Calculated properties

DFT-PBE gives CrV2CSi in Cmcm an E_form of -0.43 eV/atom.
r2SCAN+D3(BJ) gives CdGa2SnO6 in P-3m1 an E_form of -1.76 eV/atom.
DFT-PBE predicts that Os6GeAs in R-3m (remark: doubtful: it includes the strain energy of another functional's geometry) has an E_form of 0.67 eV/atom.
MACE-MPA-0 (machine-learned potential) gives Sn2GeSi in Pm an E_form of 0.10 eV/atom.
DFT-PBE gives Y4N3F3 in C2 (remark: doubtful: it includes the strain energy of another functional's geometry) an E_form of -2.45 eV/atom.
DFT-PBEsol predicts that MgZn3S4 in Pmc21 has an E_form of -0.96 eV/atom.
DFT-r2SCAN gives CuInW2O8 in P2 (remark: doubtful: it includes the strain energy of another functional's geometry) an E_form of -1.98 eV/atom.
DFT-PBEsol predicts that TaVSe5 in Pm (remark: doubtful: it includes the strain energy of another functional's geometry) has an E_form of -0.28 eV/atom.